Computed values

Compound  Case  Theory  Result
the gas-phase abstraction Ru(C2H5)Cp(CO)2 + H → Ru(CH3CH)Cp(CO)2 + H2  -  ωB97X-D3(BJ)  C–H interatomic distance for the bond that reacts in the first reactant 1.10 Å; MBO(C–H) for the reacting bond in the first reactant 0.95; Hirshfeld charge of Ru in the first reactant 0.33 e; partial charge on the reacting carbon atom of the first reactant (Hirshfeld) -0.20 e
gas-phase abstraction Ir(MeCp)(chd) + NH2 → Ir(cyclo[CH2CHCHCHCHCH])(MeCp) + NH3  chd: 1,3-cyclohexadiene  ωB97X-D3(BJ)  C–H interatomic distance for the bond that reacts in the first reactant 1.11 Å; MBO(C–H) for the reacting bond in the first reactant 0.93; Hirshfeld charge of Ir in the first reactant 0.15 e; partial charge on the reacting carbon atom of the first reactant (Hirshfeld) -0.08 e